At the PET-OMAD-S (machine-learned potential) level, RhCuAl₆ (Fm3̄m) shows a bulk modulus of 126 GPa.

According to PET-OMat-S (machine-learned potential), ZrWFe₂ (P4/mmm) (remark: without LO-TO splitting) has an ω_max(Γ) of 200 cm-1.